Calculations on trigonal RbTlZn2Sb2 (P-3m1) with r²SCAN yield an electron effective mass m* of 0.25 m0.

With HISS+SOC, we obtain for Cs2SeF4Cl2 (I4/m) (remark: doubtful) an electron effective mass m* of 1.78 m0.

With r²SCAN, we obtain for InGaAl3As3Sb2 (C222) an electron effective mass m* of 0.09 m0.

With N12, we obtain for tetragonal ordered ZrAuAl0.5Ga0.5 (P-4m2) (remark: doubtful: the gap is so narrow that the bands may be inverted) an electron effective mass m* of 0.16 m0.

Calculations on orthorhombic Bi2S2Se (Immm) with LDA yield an electron effective mass m* of 0.15 m0.

With GGA-PBEsol, we obtain for orthorhombic ordered Li4OBr1.5Cl0.5 (Amm2) an electron effective mass m* of 0.45 m0.

With rev-vdW-DF2, we obtain for InSe (Cmcm) (remark: doubtful: the gap is so narrow that the bands may be inverted) an electron effective mass m* of 0.05 m0. As measured, InSe (phase not stated) has an electron mass of 0.143 m_e.

With BLYP+D3(BJ), we obtain for monoclinic ordered GaSe0.375S0.625 (Cm) an electron effective mass m* of 0.18 m0.